Nb3CN2 (space group Amm2) by DFT (LDA) -> cell volume per atom 11.4 Å^3/atom
TaCr (space group Pm-3m, #221) by vdW-DF3-opt2 (remark: without LO-TO splitting) -> maximum zone-center phonon frequency (no LO-TO splitting) 257 1/cm
Ti6Ga2O (space group Fm-3m, #225) by DFT (r2SCAN) -> GH 60.38 GPa, Hill-averaged Young's modulus 159.2 GPa, C11 183.9 GPa, C12 126.8 GPa, C44 99.16 GPa, ν_VRH 0.318
Pd2AgZn (space group P4/mmm, #123) by hybrid DFT (HSE06) -> C13 120.6 GPa, C33 147.6 GPa, C44 75.88 GPa, ν_VRH 0.346, polycrystalline longitudinal elastic wave velocity vl 4.238 km/s, S-wave velocity of the polycrystalline material 2.056 km/s
V2GaN (space group P6_3/mmc, #194) by DFT (r2SCAN) -> calculated VBM–CBM gap 0.00 eV
AgGaSe2O8 (space group C2/m, #12) by TASK (remark: doubtful) -> harmonic mean of the directional hole effective masses 4.667 m_0
Ba2AgAuO4 (space group C2/m, #12), sheared by +1.12% between the [100] and [001] axes by DFT-PBEsol -> lowest Γ-point phonon frequency excluding acoustic modes (imaginary reported as negative) 40.96 1/cm
ordered CdBeS0.5Se1.5 (space group P3m1, #156) by DFT (r2SCAN) -> lowest Γ-point phonon frequency excluding acoustic modes (imaginary reported as negative) 26.72 1/cm